an O vacancy with added S near the interface of amorphous HfO2 on amorphous In2O3, 2.4 Å into the amorphous In2O3 from interface 1 by HISS (remark: one site in one model; a metastable level in HSE06; includes a wider rearrangement of the stack; its depth differs with its charge; the same calculation in HSE06 missed its lab check) -> Et − Ev (+1/0), a-In2O3 1.33 eV